formula	space group	functional	remark	E_mix (ref. Sr₂TaNbO₇ and Ba₂TaNbO₇, both Cm) [meV/atom]
BaSrTaNbO7	P1	HSE06	doubtful: it includes the strain energy of another functional's geometry	13.45